Calculated properties

formula; case; functional; remark; desorption energy of the gas-phase product [eV]
(0001)-oriented β-Si3N4 covered by OH and NH species at respective areal densities of 6.0 and 6.0 per nm²; etch step (*N)2(*NH)Si(OH) + HF(g) + HF(g) → (*N)(*NH)SiF(OH) + *NH + HF(g) (HF breaking the Si-N back bond (to *N), with a second HF as the proton's relay), simulation box with 1.50 nm² in-plane area; rev-vdW-DF2//r2SCAN+rVV10; "not checked against measurements; a better way to the gas may need less; the surface is metastable, as it has a lower form"; 0.54